compound, case, method, remark, result
a-SiO2 (4.1 OH/nm²), "(dimethylamino)dimethyl(3,3,3-trifluoropropyl)silane adsorbed, surface cell area 1.45 nm²", r2SCAN+rVV10, one patch of a glass that a learned potential made; the slab has a lower form, "adsorption-induced dipole moment per cell, positive if its positive end points away from the surface 0.13 e Å; adsorption-energy ZPE correction 0.03 eV; entropy of adsorption in the harmonic approximation at 250 °C and 1 bar -220 J/(mol K)"
clean (0001) surface of cobalt, "MoO2Cl2 adsorbed, surface cell area 0.84 nm²", r2SCAN+rVV10, -, "adsorption-induced dipole moment per cell, positive if its positive end points away from the surface -0.16 e Å; work-function shift on adsorption 0.34 eV; adsorption-energy ZPE correction -0.01 eV; entropy of adsorption in the harmonic approximation at 250 °C and 1 bar -185 J/(mol K)"